Simulation summary

[DFT (LDA)] La3InS in Pm-3m: average DOS within approximately ±0.2 eV of the Fermi level = 0.634 states/eV per atom, GH = 28.25 GPa, Young's modulus (Voigt–Reuss–Hill average) = 73.30 GPa, c11 = 152.4 GPa, c12 = 14.23 GPa, c44 = 13.96 GPa
[DFT-HSE06] W3N2 in R-3m: average DOS within approximately ±0.2 eV of the Fermi level = 0.377 states/eV per atom
[optB88-vdW] Mg4IrNiIn2 in P-6m2: average DOS within approximately ±0.2 eV of the Fermi level = 0.544 states/eV per atom
[DFT-r2SCAN] LuRh2PtB in P4/mmm: average DOS within approximately ±0.2 eV of the Fermi level = 0.051 states/eV per atom
[rSCAN] TaWAs2 in Imm2: average DOS within approximately ±0.2 eV of the Fermi level = 0.343 states/eV per atom, mean magnitude of the group velocity on the Fermi surface = 5.126 10⁵ m/s
[r2SCAN+rVV10] Sr2NiCuAs2 in P-6m2, on the lattice of Sr2NiCuP2: average DOS within approximately ±0.2 eV of the Fermi level = 0.315 states/eV per atom
[optB88-vdW] PdAu2Sn4 in R-3m, +3% uniaxial strain along [0001], other dimensions held: average DOS within approximately ±0.2 eV of the Fermi level = 0.454 states/eV per atom, E_strained − E_unstrained = 4.921 meV/atom, σ_uniaxial (tensile > 0) = 2.083 GPa
[rVV10] Y4BNS2 in P2/m: average DOS within approximately ±0.2 eV of the Fermi level = 0.201 states/eV per atom
[DFT-HSE06] Ta3NbCr2 in P4/mmm, on the lattice of Ta3NbMo2: average DOS within approximately ±0.2 eV of the Fermi level = 0.901 states/eV per atom
[DFT-PBEsol] CuAl3 in Pm-3n: average DOS within approximately ±0.2 eV of the Fermi level = 0.399 states/eV per atom
[optPBE-vdW] BaIrF6 (barium hexafluoroiridate(IV)) in R-3m: average DOS within approximately ±0.2 eV of the Fermi level = 0.930 states/eV per atom, spin polarisation near the Fermi level = -97.78 %, maximum local spin moment = 0.700 Bohr magnetons
[DFT-r2SCAN] W2MoAl in P42/mmc: average DOS within approximately ±0.2 eV of the Fermi level = 0.407 states/eV per atom